Computed values

the surface reaction CH$_3$CH(ads) + O(ads) → CH$_3$C(ads) + OH(ads) on Cu(111) was studied in optB88-vdW//rev-vdW-DF2 (remark: the same calculation in rev-vdW-DF2 missed its lab check), where its activation barrier from the separately adsorbed reactants equals 0.95 eV. Within RPBE//rev-vdW-DF2, the reaction Al(CH3CH(CH2)CH3)3Cl* + Ni(tmeda)Cl* → Ni(CH3CH(CH2)CH3)(tmeda)Cl* + Al(CH3CH(CH2)CH3)2Cl* on Al/Ni-terminated NiAl(110) (tmeda: tetramethylethylenediamine) (remark: only an estimate, as no saddle converged; further bonds break past the saddle) is found to have an activation barrier from the separately adsorbed reactants of 2.47 eV. the reaction Rh(chd)* + O* → Rh(cyclo[CH2CHCHCHCHCH])* + OH* on Rh(211) (chd: 1,3-cyclohexadiene) was studied in rev-vdW-DF2 (remark: this method missed its lab check), where its activation barrier from the separately adsorbed reactants equals 1.28 eV. Within rev-vdW-DF2, the reaction Al(C2H5)3* + RuCl4* → Al(C2H5)3Cl* + RuCl3* on the Al-terminated RuAl(100) surface (remark: this method missed its lab check; close to its periodic image, so may depend on the cell's size; only an estimate, as no saddle converged) is found to have an activation barrier from the separately adsorbed reactants of 0.36 eV. Within r2SCAN+rVV10//rev-vdW-DF2, the surface reaction CH$_3$C(ads) + O(ads) → CH$_2$C(ads) + OH(ads) on Mo(321) (remark: the same calculation in rev-vdW-DF2 missed its lab check) is found to have an activation barrier from the separately adsorbed reactants of 1.29 eV. the surface reaction IrF$_6$(ads) + Si(ads) → IrF$_5$(ads) + SiF(ads) on Ir(211) was studied in RPBE//rev-vdW-DF2, where its activation barrier from the separately adsorbed reactants equals 0.50 eV. the reaction TiCl4* + Si* → TiCl3* + SiCl* on Si-terminated C54-TiSi2(111) precovered with 8.8 Si per nm² (surface cell area 1.36 nm²) was studied in optB88-vdW//rev-vdW-DF2 (remark: the same calculation in rev-vdW-DF2 missed its lab check on clean surfaces' barriers; the barrier may be too low, as DFT didn't follow the whole path; DFT didn't follow the whole path), where its activation barrier from the separately adsorbed reactants equals 0.20 eV. Within optB88-vdW//rev-vdW-DF2, the NH$_3$ + F → NH$_2$ + HF reaction with all species adsorbed on Al/Ir-terminated IrAl(110) (remark: the same calculation in rev-vdW-DF2 missed its lab check; a lower minimum lies just before the saddle) is found to have an activation barrier from the separately adsorbed reactants of 1.14 eV. the reaction MoF6* + SiH3* → MoF5* + SiH3F* on Si-terminated hexagonal MoSi2(10-11) was studied in rev-vdW-DF2 (remark: this method missed its lab check; the surface itself rearranges; only an estimate, as no saddle converged; further bonds break past the saddle), where its activation barrier from the separately adsorbed reactants equals 1.68 eV. Within RPBE//rev-vdW-DF2, the reaction Ru(C6H6)(chd)* + O* → Ru(cyclo[CCHCHCHCHCH])(chd)* + OH* on Ru(0001) (chd: 1,3-cyclohexadiene) is found to have an activation barrier from the separately adsorbed reactants of 1.51 eV. the reaction Al(CH3CH(CH2)CH3)2* + TaI5* → Al(CH3CH(CH2)CH3)2I* + TaI4* on Al-terminated Al3Ta(110) was studied in optB88-vdW//rev-vdW-DF2 (remark: the same calculation in rev-vdW-DF2 missed its lab check; close to its periodic image, so may depend on the cell's size; a lower minimum lies just before the saddle; the top lies below the separated reactants or products), where its activation barrier from the separately adsorbed reactants equals -0.18 eV. Within rev-vdW-DF2, the reaction CH3CH2OH* + Cl* → CH3CH2O* + HCl* on Ni(111) (remark: this method missed its lab check) is found to have an activation barrier from the separately adsorbed reactants of 1.33 eV. the reaction N2H4* + Br* → NH2NH* + HBr* on W(110) was studied in RPBE//rev-vdW-DF2 (remark: a lower path, on which other bonds change too, may exist), where its activation barrier from the separately adsorbed reactants equals 2.14 eV. the surface reaction MoCl$_2$* + H* → MoCl* + HCl* on the Si-terminated Mo$_5$Si$_3$(110) surface was studied in r2SCAN+rVV10//rev-vdW-DF2 (remark: the same calculation in rev-vdW-DF2 missed its lab check; only an estimate, as no saddle converged), where its activation barrier from the separately adsorbed reactants equals 2.38 eV. Within r2SCAN+rVV10//rev-vdW-DF2, the reaction Mo(N(CH3)2)4* + H* → Mo(N(CH3)2)3* + HN(CH3)2* on Mo/N-terminated β-Mo2N(001) (remark: the same calculation in rev-vdW-DF2 missed its lab check; may include the slab's own magnetism; a lower path, on which other bonds change too, may exist) is found to have an activation barrier from the separately adsorbed reactants of 1.38 eV. the reaction Si3H8* + F* → SiH3SiH2SiH2* + HF* on Si-terminated TaSi2(10-12) was studied in RPBE//rev-vdW-DF2 (remark: a lower path, on which other bonds change too, may exist; only an estimate, as no saddle converged), where its activation barrier from the separately adsorbed reactants equals 2.05 eV. Within r2SCAN+rVV10//rev-vdW-DF2, the reaction TiCl4* + Si* → TiCl3* + SiCl* on Si-terminated TiSi(210) (axes b < c < a) (remark: the same calculation in rev-vdW-DF2 missed its lab check; a lower minimum lies just before the saddle) is found to have an activation barrier from the separately adsorbed reactants of 0.91 eV. Within RPBE//rev-vdW-DF2, the reaction Si2H6* + I* → SiH3SiH2* + HI* on Si-terminated HfSi(210) (axes b < c < a) is found to have an activation barrier from the separately adsorbed reactants of 1.47 eV. Within RPBE//rev-vdW-DF2, the reaction of adsorbed Al(CH$_3$)$_3$I with adsorbed Cu to form adsorbed Al(CH$_3$)$_2$I and adsorbed Cu(CH$_3$) on the Al-terminated (001) surface of θ-phase CuAl$_2$ (remark: the surface itself rearranges; only an estimate, as no saddle converged) is found to have an activation barrier from the separately adsorbed reactants of 0.95 eV. the reaction Co(Me-amd)* + H* → Co* + HMe-amd* on Co(0001) (HMe-amd: N,N'-dimethylacetamidine, Me-amd: N,N'-dimethylacetamidinate) was studied in r2SCAN+rVV10//rev-vdW-DF2 (remark: the same calculation in rev-vdW-DF2 missed its lab check; the saddle is only one stage's, and another may be higher; DFT didn't follow the whole path), where its activation barrier from the separately adsorbed reactants equals 2.00 eV. Ti(N(CH$_3$)$_2$)2Cl$_2$* + AlH$_3$* → Ti(N(CH$_3$)$_2$)2Cl* + AlH$_3$Cl* on the Al-terminated Al$_3$Ti(110) surface was studied in r2SCAN+rVV10//rev-vdW-DF2 (remark: the same calculation in rev-vdW-DF2 missed its lab check), where its activation barrier from the separately adsorbed reactants equals 0.72 eV. Within optB88-vdW//rev-vdW-DF2, the reaction AlH(CH$_3$)$_2$F* + RhF$_5$* → Rh(CH$_3$)F$_5$* + AlH(CH$_3$)F* on the Al/Rh-terminated RhAl(110) surface (remark: the same calculation in rev-vdW-DF2 missed its lab check; a pose with a barely broken bond is lower; only an estimate, as no saddle converged) is found to have an activation barrier from the separately adsorbed reactants of 1.04 eV. the reaction TiF4* + AlH2* → AlH2F* + TiF3* on Al-terminated γ-TiAl(110) was studied in optB88-vdW//rev-vdW-DF2 (remark: the same calculation in rev-vdW-DF2 missed its lab check), where its activation barrier from the separately adsorbed reactants equals 0.64 eV. Within RPBE//rev-vdW-DF2, the reaction Pt(CH3)3(Cp)* + H* → Pt(CH3)3* + CpH* on Si-terminated PtSi(011) (axes b < a < c) (remark: the path may rise further; a much lower path may exist; only an estimate, as no saddle converged) is found to have an activation barrier from the separately adsorbed reactants of 1.37 eV.